At the MACE-MPA-0+D3(BJ) (machine-learned potential) level, ordered LiIn₀.₂₅Ga₀.₇₅Se₂ in R3m shows an incompressibility of 37 GPa. At the DFT-PBEsol level, a neutral Cd vacancy defect (site 5 of 5) in Cd5 S1 Se5 Zn1 in Pm (24-atom cell, from the pure elements) (remark: doubtful: the cell isn't fully relaxed) shows an E_form of 3.17 eV. At the PBE+D3(BJ) level, a 2D sheet of ordered Sb₂S₀.₅SeTe₁.₅ in Cm (2 layers) (remark: doubtful) shows a valence band maximum below the vacuum level of 4.65 eV. According to r2SCAN+D3(BJ), 1T-TiSe2 in P-3m1 has a D(E) averaged from about 0.4 eV below to about 0.4 eV above EF of 0.237 states/eV per atom. At the rev-vdW-DF2 level, ordered W₀.₅Mo₀.₅Se₀.₅Te₁.₅ in P2₁/m shows a calculated Eg^dir of 0.889 eV. At the DFT (LDA) level, a (110) slab of B11 TiCu (8.8 Å film) shows a D(E) averaged from about 0.2 eV below to about 0.2 eV above EF of 0.860 states/eV per atom. At the MACE-MPA-0 (machine-learned potential) level, ordered MgAg₂Si₀.₅Ge₀.₅Te₄ in C2 shows a Voigt–Reuss–Hill shear modulus of 11.43 GPa, an E_Hill of 30.90 GPa, an ω_max(Γ) of the simulation cell of 308.7 cm-1 and an alloy formation enthalpy from the I4̄ parent compounds MgAg₂GeTe₄ and MgAg₂SiTe₄ of -0.227 meV/atom. At the BLYP level, a (112̄0) slab of PdSe (palladium(II) selenide) in P6₃/mmc (3.8 Å film) (remark: doubtful: it includes the strain energy of another functional's geometry) shows an E_surf of 0.14 J/m^2.